| Crystal | Space group | Method | Result |
|---|---|---|---|
| WRhPt2 | Pmmn, No. 59 | r²SCAN | unscreened Drude plasma frequency ħω_p 3.54 eV; minimum principal-axis bare plasma energy ħω_p,min 2.30 eV; opaque-surface solar absorptance α_sol 37 %; luminous transmittance of a 10 nm thick film 8 %; bandwidth of hyperbolic dispersion 0.00 eV; average imaginary part of the interband relative permittivity (800–2500 nm) 47 |
| Y2PtGe6 | Amm2, No. 38 | r²SCAN | unscreened Drude plasma frequency ħω_p 4.08 eV; minimum principal-axis bare plasma energy ħω_p,min 2.39 eV; energy of the lowest plasmon mode 15.92 eV; Q_LSP (−ε′/ε″) at 633 nm 0.05; opaque-surface solar absorptance α_sol 39 %; luminous transmittance of a 10 nm thick film 23 % |
| BaNiRhSn2 | I-4m2, No. 119 | r²SCAN | unscreened Drude plasma frequency ħω_p 4.28 eV; minimum principal-axis bare plasma energy ħω_p,min 3.69 eV; energy of the lowest plasmon mode 11.51 eV; opaque-surface solar absorptance α_sol 47 %; luminous transmittance of a 10 nm thick film 37 %; bandwidth of hyperbolic dispersion 0.00 eV |
| Mg15Al | P-6m2, No. 187 | r²SCAN | unscreened Drude plasma frequency ħω_p 6.04 eV; energy of the lowest plasmon mode 11.18 eV; Q_LSP (−ε′/ε″) at 633 nm 3.2; opaque-surface solar absorptance α_sol 10 %; luminous transmittance of a 10 nm thick film 22 %; bandwidth of hyperbolic dispersion 0.00 eV |
| CaPd2 | P63/mmc | r²SCAN | unscreened Drude plasma frequency ħω_p 3.03 eV; minimum principal-axis bare plasma energy ħω_p,min 2.56 eV; energy of the lowest plasmon mode 8.45 eV; Q_LSP (−ε′/ε″) at 633 nm 0.03; opaque-surface solar absorptance α_sol 42 %; luminous transmittance of a 10 nm thick film 27 % |
| Sc4Ru2PdZn | R-3m, No. 166 | r²SCAN | unscreened Drude plasma frequency ħω_p 4.39 eV; energy of the lowest plasmon mode 12.91 eV; Q_LSP (−ε′/ε″) at 633 nm 0.17; opaque-surface solar absorptance α_sol 41 %; luminous transmittance of a 10 nm thick film 34 %; bandwidth of hyperbolic dispersion 0.00 eV |
| NbZn2 | P63/mmc | r²SCAN | unscreened Drude plasma frequency ħω_p 2.44 eV; minimum principal-axis bare plasma energy ħω_p,min 2.31 eV; energy of the lowest plasmon mode 16.74 eV; Q_LSP (−ε′/ε″) at 633 nm 0.17; opaque-surface solar absorptance α_sol 41 %; luminous transmittance of a 10 nm thick film 24 % |
| Au2ZnGa2 | P-3m1 | r²SCAN | unscreened Drude plasma frequency ħω_p 6.18 eV; minimum principal-axis bare plasma energy ħω_p,min 6.13 eV; energy of the lowest plasmon mode 13.17 eV; Q_LSP (−ε′/ε″) at 633 nm 0.10; opaque-surface solar absorptance α_sol 32 %; luminous transmittance of a 10 nm thick film 13 % |
| Ba2Pt6SnSb | C2/m | r²SCAN | unscreened Drude plasma frequency ħω_p 3.20 eV; minimum principal-axis bare plasma energy ħω_p,min 2.43 eV; energy of the lowest plasmon mode 10.97 eV; Q_LSP (−ε′/ε″) at 633 nm 0.03; opaque-surface solar absorptance α_sol 44 %; luminous transmittance of a 10 nm thick film 25 % |
| Ca4Bi3 | I-43d, No. 220 | r2SCAN+rVV10 | unscreened Drude plasma frequency ħω_p 1.91 eV; energy of the lowest plasmon mode 12.61 eV; opaque-surface solar absorptance α_sol 65 %; luminous transmittance of a 10 nm thick film 45 %; average imaginary part of the interband relative permittivity (800–2500 nm) 12 |
| Sr5Rh2Bi | I4/mcm | r²SCAN | unscreened Drude plasma frequency ħω_p 2.09 eV; minimum principal-axis bare plasma energy ħω_p,min 1.87 eV; energy of the lowest plasmon mode 10.05 eV; opaque-surface solar absorptance α_sol 56 %; luminous transmittance of a 10 nm thick film 37 %; bandwidth of hyperbolic dispersion 0.00 eV |
| LaHfNbN3 | P21/m, No. 11 | r²SCAN | unscreened Drude plasma frequency ħω_p 2.56 eV; minimum principal-axis bare plasma energy ħω_p,min 1.84 eV; energy of the lowest plasmon mode 13.79 eV; opaque-surface solar absorptance α_sol 60 %; luminous transmittance of a 10 nm thick film 42 %; bandwidth of hyperbolic dispersion 0.00 eV |
| La12ScAl3 | P4/mmm, No. 123 | r²SCAN | unscreened Drude plasma frequency ħω_p 2.98 eV; minimum principal-axis bare plasma energy ħω_p,min 2.77 eV; energy of the lowest plasmon mode 10.27 eV; Q_LSP (−ε′/ε″) at 633 nm 0.57; opaque-surface solar absorptance α_sol 30 %; luminous transmittance of a 10 nm thick film 19 % |
| RhPtZnGa | F-43m, No. 216 | r²SCAN | unscreened Drude plasma frequency ħω_p 5.71 eV; energy of the lowest plasmon mode 19.03 eV; Q_LSP (−ε′/ε″) at 633 nm 0.08; opaque-surface solar absorptance α_sol 44 %; luminous transmittance of a 10 nm thick film 33 %; average imaginary part of the interband relative permittivity (800–2500 nm) 20 |
| Sc4TiAs5 | I4/m | r²SCAN | unscreened Drude plasma frequency ħω_p 3.16 eV; minimum principal-axis bare plasma energy ħω_p,min 3.09 eV; energy of the lowest plasmon mode 17.73 eV; opaque-surface solar absorptance α_sol 56 %; luminous transmittance of a 10 nm thick film 29 %; bandwidth of hyperbolic dispersion 0.00 eV |
| La3BiO2 | I4/mmm, No. 139 | r²SCAN | unscreened Drude plasma frequency ħω_p 3.51 eV; minimum principal-axis bare plasma energy ħω_p,min 2.42 eV; energy of the lowest plasmon mode 13.03 eV; opaque-surface solar absorptance α_sol 58 %; luminous transmittance of a 10 nm thick film 59 %; bandwidth of hyperbolic dispersion 0.00 eV |